PET-MAD-S 1.6 (machine-learned potential) predicts that hexagonal WSi2 (space group P6222) (+0.8% uniaxial strain along [1-100]) has an energy relative to the unstrained cell of 1.025 meV/atom and a uniaxial stress, positive in tension of 3.032 GPa.
PET-OMat-S (machine-learned potential) predicts that TiMo₄Al (space group C2/m, monoclinic) (uniaxially strained by +0.75% along [001]) has an energy relative to the unstrained cell of 0.617 meV/atom and a uniaxial stress, positive in tension of 1.677 GPa.
TM gives AgPS (space group Pnma, orthorhombic) ([010]–[100] shear strain: +1.5%) an energy relative to the unstrained cell of -0.126 meV/atom and a shear stress of -0.115 GPa.
DFT-PBEsol gives GaAl₃P₂As₂ (space group Amm2, orthorhombic) (-2.4% (010) biaxial strain, out-of-plane dimension fixed) an energy relative to the unstrained cell of 15.47 meV/atom and a mean in-plane stress, positive in tension of -5.023 GPa.
EAM (force field) predicts that γ′-TaCo₃ ([001]–[110] shear strain: +1.5%) has an energy relative to the unstrained cell of 0.996 meV/atom and a shear stress of 1.725 GPa.
MACE-MPA-0 (machine-learned potential) predicts that Ti₂Zr₂O (space group P4/mmm, tetragonal) (+1.6% equibiaxial strain in (110)) has an energy relative to the unstrained cell of 5.972 meV/atom and a mean in-plane stress, positive in tension of 3.508 GPa.
PET-OMat-S (machine-learned potential) gives Ru₂AgCu₃ (space group Amm2, orthorhombic) (under uniaxial strain of +3% in the [001] direction, other dimensions fixed) an energy relative to the unstrained cell of 7.429 meV/atom and a uniaxial stress, positive in tension of 5.524 GPa.
PET-OMat-S (machine-learned potential) gives rhombohedral lanthanum aluminate ([0001]–[11-20] shear strain: +4.5%) an energy relative to the unstrained cell of 5.756 meV/atom and a shear stress of 4.195 GPa.